First-principles data

1. CH₃NC(CH₂)NCH* → CH₃NCCH₂* + HCN* on Ru(101̄1): harmonic transition-state theory on rev-vdW-DF2 (remark: this method missed its lab check on barriers) log10 k_fwd (s⁻¹) at 200 °C 8.6, log10 k_fwd (s⁻¹) at 300 °C 9.5, log10 k_fwd (s⁻¹) at 400 °C 10.1, log10 of the reverse reaction rate per site in s⁻¹ at unit coverages and 300 °C 0.0